First-principles data

[PET-OMAD-S (machine-learned potential)] BaMg₂AgSi (space group I4mm, tetragonal): modulus of rigidity (Hill average) = 24.27 GPa, Hill Young's modulus EH = 61.36 GPa, elastic modulus C11 = 77.33 GPa, elastic modulus C12 = 21.85 GPa, elastic modulus C13 = 30.97 GPa, elastic modulus C33 = 67.95 GPa
[MACE-MPA-0+D3(BJ) (machine-learned potential)] SbCr₂AlO₆ (space group R3, rhombohedral): modulus of rigidity (Hill average) = 66.27 GPa, Hill Young's modulus EH = 177.3 GPa, elastic modulus C11 = 291.9 GPa, elastic modulus C12 = 161.0 GPa, elastic modulus C13 = 128.1 GPa, elastic modulus C33 = 237.1 GPa
[PET-OMat-S (machine-learned potential)] Y4Au2ZnGa (space group R-3m): modulus of rigidity (Hill average) = 27.19 GPa, Hill Young's modulus EH = 72.28 GPa, elastic modulus C11 = 113.6 GPa, elastic modulus C12 = 52.99 GPa, elastic modulus C13 = 47.55 GPa, elastic modulus C33 = 112.1 GPa
[rVV10] C₂H₆IP (space group Pbca, orthorhombic): modulus of rigidity (Hill average) = 3.72 GPa, Hill Young's modulus EH = 9.87 GPa, Poisson's ratio (Voigt–Reuss–Hill average) = 0.328